First-principles data

a-Si<sub>0.59</sub>Mg<sub>0.33</sub>B<sub>0.08</sub>O<sub>1.63</sub> by r²SCAN (remark: a learned potential made the glass) -> zero-frequency dielectric constant 5.746
a-Sn<sub>0.56</sub>Zn<sub>0.25</sub>In<sub>0.19</sub>O<sub>1.655</sub> by r²SCAN (remark: a learned potential made the glass) -> zero-frequency dielectric constant 14.142
a-Ge<sub>0.7</sub>Zr<sub>0.3</sub>O<sub>2</sub> by r²SCAN (remark: a learned potential made the glass) -> zero-frequency dielectric constant 9.749
a-Hf<sub>0.51</sub>Sc<sub>0.31</sub>Zr<sub>0.18</sub>O<sub>x</sub>N<sub>y</sub> (N/(N+O) = 0.23) by r²SCAN (remark: a learned potential made the glass) -> zero-frequency dielectric constant 22.306
a-Ge<sub>35</sub>Se<sub>35</sub>Te<sub>30</sub> by r²SCAN (remark: a learned potential made the glass) -> zero-frequency dielectric constant 15.421
a-Ge<sub>0.31</sub>Ti<sub>0.31</sub>Si<sub>0.19</sub>Te<sub>0.19</sub>O<sub>2</sub> by r²SCAN (remark: a learned potential made the glass) -> zero-frequency dielectric constant 10.254
a-Ti<sub>0.79</sub>Pb<sub>0.21</sub>O<sub>1.79</sub> by r²SCAN (remark: a learned potential made the glass) -> zero-frequency dielectric constant 30.368
amorphous Al36Si34Y30 oxynitride with 11% N by r²SCAN (remark: a learned potential made the glass) -> zero-frequency dielectric constant 9.654
amorphous 73.4ZrO2·16.5Nb2O5·10.1Al2O3 by r²SCAN (remark: a learned potential made the glass) -> zero-frequency dielectric constant 20.264
amorphous Si75Mg25 oxide by r²SCAN (remark: a learned potential made the glass) -> zero-frequency dielectric constant 5.340
amorphous Ti59Pb41 oxide by r²SCAN (remark: a learned potential made the glass) -> zero-frequency dielectric constant 28.640
a-Ge<sub>32</sub>S<sub>35</sub>Si<sub>33</sub> by r²SCAN (remark: a learned potential made the glass) -> zero-frequency dielectric constant 12.458
a-Hf<sub>0.9</sub>Mg<sub>0.1</sub>O<sub>x</sub>N<sub>y</sub> (N/(N+O) = 0.15) by r²SCAN (remark: a learned potential made the glass) -> zero-frequency dielectric constant 20.563
a-La<sub>0.64</sub>Hf<sub>0.3</sub>Zr<sub>0.06</sub>O<sub>1.68</sub> by r²SCAN (remark: a learned potential made the glass) -> zero-frequency dielectric constant 24.868
a-In<sub>0.78</sub>Ge<sub>0.22</sub>O<sub>1.61</sub> by r²SCAN (remark: a learned potential made the glass) -> zero-frequency dielectric constant 14.136
a-Al<sub>0.4</sub>B<sub>0.29</sub>Si<sub>0.26</sub>Zr<sub>0.05</sub>O<sub>1.655</sub> by r²SCAN (remark: a learned potential made the glass) -> zero-frequency dielectric constant 5.793
a-Si–N (42.9 at.% Si and 57.1 at.% N) by r²SCAN (remark: a learned potential made the glass) -> static dielectric constant ε<sub>s</sub> 8.51, ε<sub>∞</sub> 4.21
amorphous Ti42Te58 oxide by r²SCAN (remark: a learned potential made the glass) -> zero-frequency dielectric constant 23.079
a-As<sub>12</sub>Se<sub>88</sub> by r²SCAN (remark: a learned potential made the glass) -> zero-frequency dielectric constant 8.497
amorphous Hf79Al21 oxide by r²SCAN (remark: a learned potential made the glass) -> zero-frequency dielectric constant 16.111
a-Zr<sub>0.67</sub>Y<sub>0.33</sub>O<sub>1.835</sub> by r²SCAN (remark: a learned potential made the glass) -> zero-frequency dielectric constant 22.009
a-Si<sub>0.59</sub>P<sub>0.21</sub>Al<sub>0.2</sub>O<sub>2.005</sub> by r²SCAN (remark: a learned potential made the glass) -> zero-frequency dielectric constant 4.443
a-As<sub>45</sub>Ge<sub>19</sub>Se<sub>36</sub> by r²SCAN (remark: a learned potential made the glass) -> zero-frequency dielectric constant 12.293
a-Si<sub>0.51</sub>B<sub>0.27</sub>Ba<sub>0.22</sub>O<sub>1.645</sub> by r²SCAN (remark: a learned potential made the glass) -> zero-frequency dielectric constant 6.394